Computed values

crystal; symmetry; functional; theoretical bandgap [eV]
Cr2Pu5S12; C2/m; HSE06 hybrid DFT; 0.71